alpha-quartz germania (P3_121), missing oxygen atom neighboring a missing germanium atom, charge -2, atom: Ge with 4 O at 1.68 to 1.81 Å, 3.0 Å from the defect / DFT-r2SCAN / ground-state Bader charge of Ge 2.42 e / Bader charge difference Δq of Ge (defective minus pristine crystal) -0.10 e